{"formula": "ScZnGa2(101) slab", "sg": "P4/mmm, #123", "xc": "DFT-r2SCAN", "specific surface energy [J m-2]": 1.40}
{"formula": "Hg3ZnS4", "sg": "P-43m, #215", "xc": "DFT-r2SCAN", "shear elastic modulus [GPa]": 18, "Young's modulus of elasticity [GPa]": 50}
{"formula": "Al3O3N", "sg": "R-3m, #166", "xc": "DFT-r2SCAN", "separation between the STH level and the top of the valence band [eV]": 2.11, "self-trapping energy of the hole polaron [eV]": 0.799}
{"formula": "ScFe6Ge6", "sg": "P6/mmm", "case": "(0001) surface", "xc": "DFT-r2SCAN", "work function Φ [eV]": 5.12}
{"formula": "Zr27Ti26C54P", "sg": "P-1", "case": "no spin", "xc": "DFT-r2SCAN", "density ρ [g/cc]": 5.82, "cohesive energy [eV atom⁻¹]": 7.25, "DOS at the Fermi level [per eV per atom]": 0.157}
{"formula": "KNa2CuO2", "sg": "I4mm", "xc": "an optimally tuned hybrid (PBE-based)", "tuned short-range exact-exchange admixture [%]": 26.4, "spread Ω of the Wannier function used in the optimal tuning [Å²]": 2.44}
{"formula": "YMnSi", "sg": "P4/nmm", "case": "(001) surface, no spin", "xc": "r2SCAN+rVV10", "work function Φ [eV]": 3.16}
{"formula": "Ca2Pd3Cu", "sg": "R-3m, #166", "xc": "DFT-r2SCAN", "shear elastic modulus [GPa]": 39, "Young's modulus of elasticity [GPa]": 104}